First-principles data

rhombohedral BaIr2Zn (R-3m, #166); r²SCAN; avg. Bader vol. (Ba): 29.7 Å^3; avg. Bader vol. (Ir): 25.2 Å^3; avg. Bader vol. (Zn): 16.3 Å^3